* ordered Mg0.25Hg0.75Se (space group No. 215): TM energy of mixing ΔE_mix (reference states: MgSe and HgSe, both in space group F-43m) 9.521 meV atom⁻¹
* SrIr2Zn (space group R-3m): r²SCAN (remark: without LO-TO splitting) highest Γ-point phonon frequency 251 cm-1
* Sb2S2Se (space group No. 166), biaxially strained by -1.5% in the (0001) plane: optB86b-vdW mean biaxial stress (tension positive) -1.529 GPa
* SrIr2Si2 (space group No. 139): LDA atomic volume 17.0 Å3/atom
* CuBC4N4 (space group P-43m), -1.6% biaxial strain in the (001) plane: PET-MAD-S 1.6 (machine-learned potential) elastic strain energy 0.253 meV atom⁻¹, mean biaxial stress (tension positive) -0.184 GPa
* Zr2CoNi (space group No. 11), biaxially strained by -1% in the (001) plane: optB88-vdW DOS near EF (about ±0.2 eV) 0.854 states/eV per atom
* Ca3AgSn2 (space group P4/mmm): optB86b-vdW (remark: doubtful: it includes the strain energy of another functional's geometry) ΔEf -0.59 eV atom⁻¹
* TaZnAl2 (space group No. 139): PBEsol wavenumber of the lowest-lying optical phonon at the Brillouin zone centre (negative if imaginary) 92.97 cm-1, phonon-limited basal-plane resistivity at 300 K 16.91 μΩ·cm, c-axis electron-phonon resistivity at 300 K 17.51 μΩ·cm, electron-phonon coupling strength λ 0.244, electron MFP at 300 K 9.773 nm
* CdGaAsS (space group No. 160): r²SCAN ΔEf -0.63 eV atom⁻¹
* Sc3Ti3Ru2Al4 (space group I4/mmm): WC DOS near EF (about ±0.4 eV) 0.818 states/eV per atom
* cubic Ti2C: rMS-RPBEl DOS near EF (about ±0.4 eV) 0.497 states/eV per atom
* K2ScSbS4 (space group No. 10): r²SCAN average distance from S to its 3 nearest neighbors 2.696 Å
* RhPt3 (space group Pm-3m): SevenNet-l3i5 (machine-learned potential) atomic volume 15.4 Å3/atom
* ordered Cd0.4Hg0.4Zn0.2S (space group No. 160), biaxially strained by -0.75% in the (0001) plane: PBEsol atomic volume 23.6 Å3/atom
* CsHO (space group Cmc21), -1.5% biaxial strain in the (001) plane: HSE06 calculated direct band gap 5.373 eV, elastic strain energy 0.790 meV atom⁻¹, mean biaxial stress (tension positive) -0.381 GPa
* Si4GeSn3 (space group Cm), -3% uniaxial strain along [100]: SevenNet-l3i5 (machine-learned potential) atomic volume 25.6 Å3/atom